Simulation summary

1. MgZnO2 (space group Cm): GGA-PBEsol (remark: doubtful: it includes the strain energy of another functional's geometry) formation energy from the elements -2.06 eV atom⁻¹
2. Ti3AlN4 (space group P3m1): LDA (remark: doubtful: it includes the strain energy of another functional's geometry) formation energy from the elements -1.59 eV atom⁻¹
3. Hf2Nb3N5 (space group R-3m): PET-MAD-S 1.6 (machine-learned potential) formation energy from the elements -1.48 eV atom⁻¹
4. ScB7N8 (space group P-6m2): PET-OMAD-S (machine-learned potential) (remark: doubtful: it includes the strain energy of another functional's geometry) formation energy from the elements -0.43 eV atom⁻¹
5. AgCuIn2 (space group P4mm): rev-vdW-DF2 formation energy from the elements 0.08 eV atom⁻¹
6. antiperovskite La3InN: PET-OMat-S (machine-learned potential) formation energy from the elements -0.91 eV atom⁻¹
7. AlB3As4 (space group Imm2): LDA (remark: doubtful: it includes the strain energy of another functional's geometry) formation energy from the elements 0.54 eV atom⁻¹
8. CsCl-type CsBr: r²SCAN formation energy from the elements -2.13 eV atom⁻¹ [experimental value: formation enthalpy = -400 kJ/mol (298 K)]
9. InGa3Se4 (space group P3m1): PET-MAD-S 1.6+D3(BJ) (machine-learned potential) formation energy from the elements -0.67 eV atom⁻¹
10. TaPtSi (space group F-43m): GGA-PBEsol formation energy from the elements -0.34 eV atom⁻¹
11. GeSiCSn (space group Pmm2): GGA-PBE formation energy from the elements 0.50 eV atom⁻¹
12. ZrSiO4 (space group Pmc2_1): MACE-MPA-0+D3(BJ) (machine-learned potential) formation energy from the elements -3.11 eV atom⁻¹ [experimental value: ZrSiO4 (phase not stated): formation enthalpy = -2033.4 kJ/mol (298 K)]
13. HfRuTiN3 (space group P3m1): MACE-MPA-0 (machine-learned potential) formation energy from the elements -1.05 eV atom⁻¹
14. ScAlN2 (space group I4_1/amd): GGA-PBEsol formation energy from the elements -1.62 eV atom⁻¹
15. CaOsS3 (space group Pm-3m): MACE-MPA-0 (machine-learned potential) formation energy from the elements -0.40 eV atom⁻¹
16. MgAg2V2F14 (space group C2/m): PBE+U formation energy from the elements -2.62 eV atom⁻¹
17. AlGa3N4 (space group Pmm2): MACE-MPA-0 (machine-learned potential) (remark: doubtful: it includes the strain energy of another functional's geometry) formation energy from the elements -0.37 eV atom⁻¹
18. Cd3PAs (space group P-6m2): GGA-PBEsol formation energy from the elements 0.04 eV atom⁻¹
19. TaNb3S8 (space group P2/m): GGA-PBE (remark: doubtful: it includes the strain energy of another functional's geometry) formation energy from the elements -1.01 eV atom⁻¹
20. B2NP (space group P-6m2): rev-vdW-DF2 formation energy from the elements 0.11 eV atom⁻¹
21. AgHF2 (space group R-3m): GGA-PBEsol formation energy from the elements -1.27 eV atom⁻¹
22. TiTaCSi (space group R3m): PET-OMAD-S (machine-learned potential) formation energy from the elements -0.69 eV atom⁻¹
23. MnCo2Ni (space group P4/mmm): LAK (remark: doubtful: it includes the strain energy of another functional's geometry) formation energy from the elements 0.10 eV atom⁻¹
24. Pd3Au3Sn2 (space group P-6m2): optB86b-vdW (remark: doubtful: it includes the strain energy of another functional's geometry) formation energy from the elements -0.27 eV atom⁻¹